First-principles data

Formula & Case & Method & Remark & Parent-crystal ΔE vs. bulk monoclinic (P21/c) [meV per cation] \\
\hline
freestanding ZrO2 membrane with (001) faces and 6 cation layers, derived from the tetragonal P42/nmc polymorph & bare slab, lateral cell dimensions optimized, areas based on the original cut, indices in the 3.6 × 3.6 × 5.2 Å basis & one-shot HSE06 on r2SCAN+rVV10 orbitals and geometries & not checked against measurements & 96.6 \\